r2SCAN run on monoclinic Cu2CdSiTeSe3 in #8 finished: strongest infrared line = 393 cm-1, strongest infrared line's intensity = 342 km/mol, total infrared intensity = 1398 km/mol, highest polar longitudinal frequency = 405 cm-1
r2SCAN run on TaON in I41md finished: strongest infrared line = 512 cm-1, strongest infrared line's intensity = 3519 km/mol, total infrared intensity = 6937 km/mol, highest polar longitudinal frequency = 848 cm-1